1. Zr₂FeH₅ [I4cm, #108]: r²SCAN E_form -0.40 eV per atom
2. LaAuSb₂ [P4/nmm, #129]: r²SCAN+rVV10 E_form -0.87 eV per atom
3. LaTc₄O₁₂ [Im-3m, #229]: r²SCAN E_form -1.87 eV per atom
4. Cs₂Ti₃Te₆ [P-31m, #162]: r²SCAN E_form -1.00 eV per atom
5. NaTiVO₄ [P2₁, #4]: r²SCAN+U E_form -2.74 eV per atom
6. CrVO₄ [C2, #5]: r²SCAN+U E_form -2.33 eV per atom
7. Sr₂MnP₂ [Ibam, #72]: PBE E_form -0.92 eV per atom
8. CaBeSi [I41md]: r²SCAN E_form -0.32 eV per atom
9. Mg₂NbN₃ [P-1, #2]: r²SCAN E_form -1.23 eV per atom
10. Be₃O₂F₂ [Cmc2₁, #36]: r²SCAN E_form -3.17 eV per atom
11. LaLuO₃ [R3c, #161]: PBE0 E_form -3.61 eV per atom
12. NaBaSb [P-62m, #189]: vdW-DF3-opt2 E_form -0.91 eV per atom
13. SrRh₂Sb₂ [P4/nmm, #129], non-spin-polarized: r²SCAN E_form -0.78 eV per atom
14. Y-CsSnI₃: r²SCAN+rVV10 E_form -1.07 eV per atom
15. LiBO [Pnma, #62]: PBE E_form -1.29 eV per atom
16. NbSeOF₇ [P1, #1]: r²SCAN+D4 E_form -2.60 eV per atom
17. DyNiO3 [P21/c]: r²SCAN+U E_form -2.54 eV per atom
18. NaSiBS4 [I-4]: r²SCAN E_form -0.82 eV per atom
19. Ba(OH)Cl·2H2O [P4/nmm]: r²SCAN+rVV10 E_form -1.59 eV per atom; vs lab value: BaCl2Ba(OH)2(H2O)4 (phase not stated): formation enthalpy = -3037.6 kJ/mol, or -1.5741 eV/atom (298 K)
20. Ac3BiTe6 [R-3c]: r²SCAN+rVV10 E_form -1.43 eV per atom
21. HfNi₄Si [Cmmm, #65]: r²SCAN E_form -0.57 eV per atom
22. RbKFeCl5 [Pmmm]: r²SCAN+U E_form -1.67 eV per atom
23. Zr₅Tl₃ [I4/mcm, #140]: r²SCAN E_form -0.19 eV per atom
24. LaPS [Pnma, #62]: PBE E_form -1.62 eV per atom